| Crystal | Case | Theory | Remark | Minimum Hf–O bond length [Å] | Largest bond length d(Hf–O) [Å] |
|---|---|---|---|---|---|
| clean (001) face of HfO2 in the monoclinic phase | surface Hf atom (bonded to 6 O; 0.8 Å below the adsorbate-free surface's top heavy atom) beside intact adsorbed C2H4, at a coverage of 0.95/nm² | r2SCAN+rVV10 | the surface is metastable, as it has a lower form; a bond of the surface opens | 2.03 | 2.22 |